* TiWSi2 (Pmc2_1), +2% [001] uniaxial strain, lateral dimensions fixed: rSCAN average DOS within approximately ±0.2 eV of the Fermi level 0.693 states/eV per atom
* Zr3V2N5 (R-3m), at 15 GPa: PBEsol average DOS within approximately ±0.2 eV of the Fermi level 0.466 states/eV per atom
* ZrSnSe4, sheet, +2% biaxial strain in its plane: RPBE average DOS within approximately ±0.2 eV of the Fermi level 0.192 states/eV per atom
* TiHfC (R3m): LDA average DOS within approximately ±0.2 eV of the Fermi level 0.571 states/eV per atom, mean Fermi speed 3.254 10⁵ m/s